compound	system	theory	remark	E_seg at the most stable site vs. the same site type in bulk NiAl (negative if bound) [eV]
Ta substituting for Al at the Σ3 (111)[1-10] symmetric tilt grain boundary in CsCl-type NiAl	1.76 solute atoms per nm²	r2SCAN	not checked against measurements	-0.72